Calculated properties

According to TM, Ni3AgCuGa3 in Pmm2 (remark: doubtful: the cell isn't fully relaxed) has a density of states N(E) averaged over approximately EF ± 0.2 eV of 0.488 states/eV per atom.
According to DFT (PBEsol), Be2Pb3S3Se2 in Imm2 has a ρ_calc of 6.611 g/cm^3, an average nearest-neighbor distance of 2.523 Å, a length of lattice vector a of 3.688 Å, a lattice constant b of 5.630 Å, a lattice parameter c of 21.62 Å and a ⟨dNN⟩ (Be site, 6-fold coordination) of 2.701 Å.
According to DFT (PBEsol), CuSbAs2 in I-42d has a cell volume per atom of 23.9 Å³/atom.
According to BEEF-vdW, Nb4VRh5 in P4/mmm has a computed band gap of 0.00 eV.
At the LDA (VWN) level, HfPtTe4 in P2/m shows a computed band gap of 0.00 eV.
According to PBEsol+SOC, CoV2Si2 in P4/mbm has a magnetic moment per atom of 0.24 Bohr magnetons per atom.
At the BEEF-vdW level, Pb2CaNBi in P4/mmm shows a density of states N(E) averaged over approximately EF ± 0.2 eV of 0.365 states/eV per atom.
According to DFT (r2SCAN), La2Te2HF in P-6m2 has a cell volume per atom of 23.7 Å³/atom.
According to hybrid DFT (HSE06), Ca4Mg4Si3Ge in I4mm (+0.5% biaxial strain parallel to (001)) has a computed minimum direct band gap of 0.497 eV, an E(ε) − E(0) of 0.353 meV atom⁻¹ and a mean biaxial stress (tension positive) of 0.506 GPa.
At the DFT (r2SCAN) level, YIrH6 in R-3m (remark: doubtful) shows an average electron effective mass of 0.65 m_0.
At the rVV10 level, C6H8P8S8 in C2/m (at 3 GPa) shows a cell volume per atom of 14.1 Å³/atom.
According to HSE06+D3, CSe2 in P42/mnm (+1.5% shear strain between [110] and [001]) (remark: doubtful) has a directionally averaged hole effective mass (harmonic mean) of 0.940 m_0.
According to mTASK, thortveitite-type Mg2P2O7 has a median ħω of optical transitions of 17.08 eV.
At the MACE-MPA-0+D3(BJ) (machine-learned potential) level, K4Li2AlGaP4 in I222 (-1.5% biaxial strain parallel to (001)) shows an E(ε) − E(0) of 2.427 meV atom⁻¹ and a mean biaxial stress (tension positive) of -1.201 GPa.
According to DFT-LDA, MnRhCoSi in F-43m has a magnetic moment per atom of 1.24 Bohr magnetons per atom.
According to DFT (PBEsol), InGaAs2 in Pmm2 has an E_f of 0.04 eV per atom.